Simulation summary

Calculations on a C atom (in C4H14N3Sn; bonded to 3 H and N; one of 4 alike) of the adsorbed product of the step O-Sn(NMe2)3* + NH3 → O-Sn(NH2)(NMe2)2* + HNMe2 (earlier: Sn(NMe2)4 binds at O-H and loses NMe2 as HNMe2) on α-cristobalite SiO2(101) surface with 4.9 single silanol groups per nm² (coverage 0.61 per nm²) with r2SCAN+rVV10 (remark: the product may have lower forms) yield a minimum bond distance r_min(C–H) of 1.09 Å, a distance from C to its farthest bonded H neighbor of 1.10 Å, a d(C–N) of 1.46 Å and a z coordinate relative to the highest non-hydrogen atom of the slab without adsorbate of 2.2 Å.
Calculations on a C atom (in C11H24N3Zr, which has no bond to the surface; bonded to 3 H and N; C-N 1.45 Å; one of 5 alike) of reacted ZrCp(NMe2)3 (turned into C11H24N3Zr (with H from the slab, with no bond to the surface)) on Ru(0001) with 1 ML of H in fcc sites (coverage 0.99 per nm²) with r2SCAN+rVV10 (remark: other products may be lower) yield a minimum bond distance r_min(C–H) of 1.10 Å, a distance from C to its farthest bonded H neighbor of 1.11 Å and a z coordinate relative to the highest non-hydrogen atom of the slab without adsorbate of 3.9 Å.